Calculated properties

CaF2-type NiSi₂ was studied in AM05, where its lowest ω_opt(Γ) (< 0 if imaginary) equals 318.7 cm^-1.
Ce2BiO2 (I4/mmm) (-3% biaxial strain in the (100) plane) was studied in PBEsol, where its DOS near EF (about ±0.2 eV) equals 1.908 states/eV per atom, its spin polarisation of the electronic states near the Fermi level equals 90.67 %, its highest spin moment of any atom equals 0.542 μ_B, its E_strain equals 17.61 meV atom⁻¹ and its mean in-plane normal stress in the tension-positive convention equals -4.751 GPa.
perovskite TiCdO₃ (Pnma, no. 62) was studied in r2SCAN (remark: doubtful: it includes the strain energy of another functional's geometry), where its formation energy equals -2.55 eV atom⁻¹. Measurements on TiCdO3 (α) find a formation enthalpy of -294.42 kcal/mol (298 K).
ordered Ge₀.₅Si₀.₅S₂ (I-4, no. 82) was studied in MACE-MPA-0+D3(BJ) (machine-learned potential), where its bulk modulus B0 equals 32 GPa.
Within MACE-MPA-0 (machine-learned potential), Al₄MoNb (F222, no. 22) (under an applied pressure of 15 GPa) is found to have a cell volume per atom of 14.8 A^3/atom.
K2ClBr (R-3m) was studied in vdW-DF2 (remark: without LO-TO splitting), where its highest Γ-point phonon frequency equals 151 cm^-1.
Sn₄Ir₃Fe (R3, no. 146) ((0001)-plane biaxial strain: +0.8%) was studied in PBEsol (remark: not the ground state), where its net magnetic moment μ equals 0.17 μ_B/atom.
Within SevenNet-l3i5 (machine-learned potential), ordered Cd₂Ge₀.₅Si₀.₅O₄ (P3m1, no. 156) is found to have a formation energy of -1.54 eV atom⁻¹.